When Mg7Zn2Al2 (C2/m) is calculated with DFT-r2SCAN, the minimum nearest-neighbour distance is 2.711 angstrom.
When Sc2Pd2Ge (C2/c) is calculated with DFT-r2SCAN, the minimum nearest-neighbour distance is 2.585 angstrom.
When Ag2AlTe3 (Cc) is calculated with DFT-r2SCAN, the minimum nearest-neighbour distance is 2.608 angstrom.
When AgCuO2 (P21/c) is calculated with DFT-r2SCAN, the minimum nearest-neighbour distance is 1.853 angstrom.
We ran DFT-r2SCAN on TiCoNi4Al4 (Cm) and found that its minimum nearest-neighbour distance is 2.430 angstrom.
When MnFe4PtNi2 (Cm) is calculated with DFT-PBEsol, the minimum nearest-neighbour distance is 2.377 angstrom.
We ran DFT-r2SCAN on TlFeS2 (C2/m) (remark: not the ground state; doubtful) and found that its minimum nearest-neighbour distance is 2.111 angstrom.
We ran DFT-PBEsol on CuIn2Sn2 (C2/c) and found that its minimum nearest-neighbour distance is 2.692 angstrom.